We ran r2SCAN-D4//ωB97X-D3(BJ) on gaseous CF3OCHF2 (name: difluoromethyl trifluoromethyl ether) (remark: the ion is at best metastable) and found that its adiabatic ionization energy is 12.15 eV. We ran TASK on an O vacancy with added 2 H near the interface of amorphous HfO2 on monolayer WSe2 (2.0 Å into the amorphous HfO2 from interface 1) (remark: one site in one model; one charge is only metastable; the same calculation in HSE06 missed its lab check) and found that its transition level above valence band of monolayer WSe2 (+2/+1) is 2.30 eV and its transition level above valence band of monolayer WSe2 (+1/0) is -0.17 eV.